1. corundum (aluminum oxide), substitutional Ta impurity at the Al site (TaAl), charge 0, spin 1, about C3 symmetry, nucleus: Al with 6 O at 1.84 to 1.97 Å, 2.85 Å from the atom with the most spin, mean of 3 alike: HSE quadrupole coupling eQVzz/h of ²⁷Al -2.18 MHz, field-gradient asymmetry η 0.54, net spin on the atom (in its Voronoi cell) 0.007 electrons, net p spin on the atom (in its PAW sphere) -0.001 electrons, net d spin on the atom (in its PAW sphere) 0.002 electrons
2. wurtzite AlN (P63mc), Pd on Al's site, charge +1, spin 1, about C3v symmetry, nucleus: Al with 4 N at 1.88 to 1.98 Å, 4.82 Å from the atom with the most spin: HSE quadrupole coupling eQVzz/h of ²⁷Al 7.23 MHz, field-gradient asymmetry η 0.00, net spin on the atom (in its Voronoi cell) 0.001 electrons